* Ti6Y2N [P-3m1], under 1.5 GPa: DFT-PBEsol calculated energy band gap 0.0 eV
* Zr2TaMn3 [P4/mmm], uniaxial strain ε = +1.6% along [001]: PBEsol+SOC total magnetic moment per atom 0.2 Bohr magnetons per atom
* CH4As2Te [P2_1/c]: PBEsol+D3(BJ) effective mass of electrons 0.95 m0
* Pd5Ag4 [I4/mmm]: DFT-r2SCAN V/N 16 Å3/atom
* rhombohedral antimony [R-3m], [11-20], [0001] shear strain component = +1.5%: HSE06+D3(BJ) calculated energy band gap 0.0 eV [expt.: unstrained Sb (amorphous): band gap = 0.1 eV]
* Cu3TeS3F [R3m]: DFT-PBEsol heat of formation -0.4 eV/atom
* La2InTe [Cmcm]: SCAN+rVV10 electronic DOS in a window of about ±0.2 eV centered on the Fermi energy 0.655 states/eV per atom
* sulvanite-type copper tantalum sulfide: evGW@r2SCAN (remark: doubtful: the step to a band edge, which was taken from another method's bands, may not hold here) calculated minimum direct energy gap 3.339 eV
* PtNb2Te6 [C2/m]: PET-MAD-S 1.6 (machine-learned potential) (remark: doubtful: it includes the strain energy of another functional's geometry) heat of formation -0.5 eV/atom
* Ir3Cu [I4/mmm]: DFT-r2SCAN calculated energy band gap 0.0 eV
* BaCaAl4O8 [Pm], (100) plane strained biaxially by -1.5%: EV93 lowest photon energy hν with α ≥ 10 μm⁻¹ 5.927 eV, reflectance at 589 nm 8.840 %, n at 589 nm 1.846, k at 589 nm 0.000, n at 193 nm 2.233, k at 193 nm 0.237
* Sn4Ge4SeSTe6 [Pm], (001) plane strained biaxially by -1%: DFT-r2SCAN strain-induced change in total energy 1.401 meV per atom, direction-averaged in-plane stress σip (positive for tension) -0.749 GPa
* PdGeTe3 [C2/m]: r2SCAN+rVV10 heat of formation -0.2 eV/atom
* Pb4HgTe5 [I4/mmm]: DFT-r2SCAN V/N 34 Å3/atom
* MgSnO2 [Pmn21], on the lattice of CdSnO2: DFT-PBEsol effective mass of electrons 0.54 m0
* Sn2ZrS4Te2 [P-3m1], uniaxial strain ε = -2.25% along [11-20]: HSE12s electronic DOS in a window of about ±0.2 eV centered on the Fermi energy 0.201 states/eV per atom